Task: estimate the DD-RSH-CAM result for substitutional Er on the Ti site in tetragonal perovskite PbTiO<sub>3</sub> (remark: this method missed its lab check on levels).
Answer: luminescence band width at 300 K for capture of an electron by the defect with charge 0 0.57 eV

Q: What does DD-RSH-CAM give for N at an interstitial site in ZrSiO<sub>4</sub> (I4<sub>1</sub>/amd, no. 141) (remark: a lower state may be missing; this method missed its lab check on levels)?
A: The emission linewidth at 300 K for hole capture by the -1 charge state is 0.92 eV.

Q: What does DD-RSH-CAM give for Ta on Mg's site in MgZn3Se4 (P-43m) (an ordered alloy)?
A: The luminescence band width at 300 K for capture of an electron by the defect with charge +2 is 0.31 eV.

Task: estimate the HSE result for substitutional Re on the Mg site in MgZnSe<sub>2</sub> (P-4m2, no. 115) (an ordered alloy).
Answer: luminescence band width at 300 K for capture of an electron by the defect with charge +2 0.28 eV

Task: estimate the DD-RSH-CAM result for Ta at an interstitial site in Si<sub>2</sub>CN<sub>4</sub> (Aea2, no. 41) (remark: a lower state may be missing; a charge may not be stable; this method missed its lab check on levels).
Answer: luminescence band width at 300 K for capture of an electron by the defect with charge 0 0.82 eV

Task: estimate the HSE result for substitutional Ce on the Zr site in HfZrO<sub>4</sub> (P-1, no. 2) (an ordered alloy) (remark: not checked against measurements).
Answer: emission linewidth at 300 K for hole capture by the -1 charge state 0.72 eV